DFT results

| Compound | Space group | System | Theory | Result |
|---|---|---|---|---|
| tetragonal Ni<sub>6</sub>SbTe<sub>2</sub> | I4mm, no. 107 | - | r²SCAN | NN Ni–Te separation 2.48 Å; shortest Ni–Ni bond length 2.58 Å; NN Ni–Sb separation 2.58 Å |
| tetragonal intermetallic TiNb<sub>3</sub> | P4/mmm, no. 123 | - | r²SCAN | real relative permittivity (n² − k²) at 633 nm -4.8; optical dielectric constant (imaginary part, 633 nm) 15 |
| double perovskite Sr<sub>2</sub>GdIrO<sub>6</sub> | - | - | r²SCAN | NN Ir–O separation 1.96 Å; NN Gd–O separation 2.24 Å; NN Sr–O separation 2.55 Å |
| orthorhombic intermetallic IrPdZn<sub>6</sub> | Pmm2, no. 25 | Ir-193 Mossbauer data | r²SCAN | chemical isomer shift of Ir relative to iridium metal -0.56 mm/s |
| hexagonal NiPo | P6<sub>3</sub>/mmc, no. 194 | - | r²SCAN | Ni 3d PDOS at E<sub>F</sub> (states/eV/Ni atom) 0.61; Po 6p PDOS at E<sub>F</sub> (states/eV/Po atom) 0.47 |
| monoclinic barium molybdenum oxide (Ba<sub>3</sub>MoO<sub>6</sub>) | P2<sub>1</sub>/c, no. 14 | - | r²SCAN | electron effective mass m* 0.98 m_0 |
| tetragonal intermetallic Mg<sub>4</sub>Ni<sub>3</sub>Sn<sub>8</sub> | P-4m2, no. 115 | - | r²SCAN | absorption cross section per unit volume of a small sphere in water from 400 to 700 nm 13 μm²/μm³; absorption cross section per unit volume of a small sphere in water from 700 to 1350 nm 3.3 μm²/μm³ |
| KRh(SeO4)2 | R-3 | - | r²SCAN | principal EFG component V<sub>zz</sub> at the Se site -7.32 ×10²¹ V/m²; Se quadrupolar asymmetry parameter η<sub>Q</sub> 0.00 |
| orthorhombic barium indium tantalum oxide (Ba<sub>4</sub>InTaO<sub>8</sub>) | Cmmm, no. 65 | - | r²SCAN | electron effective mass m* 0.58 m_0 |
| monoclinic titanium tantalum carbide (Ti<sub>5</sub>TaC<sub>5</sub>) | C2/m, no. 12 | - | r²SCAN | elastic constant C<sub>11</sub> 479 GPa; elastic constant C<sub>12</sub> 107 GPa; elastic constant C<sub>13</sub> 124 GPa; elastic constant C<sub>22</sub> 518 GPa; elastic constant C<sub>23</sub> 106 GPa; elastic constant C<sub>33</sub> 485 GPa |
| orthorhombic scandium niobium carbide (ScNb<sub>2</sub>C<sub>3</sub>) | Pnma, no. 62 | - | r²SCAN | formation energy from the elements -0.74 eV/atom |
| rhombohedral strontium yttrium indium oxide (SrYIn<sub>4</sub>O<sub>8</sub>) | R3m, no. 160 | - | r²SCAN | Im ε<sub>inter</sub> at ħω = 3 eV 0.30; Im ε<sub>inter</sub> at ħω = 5 eV 1.8 |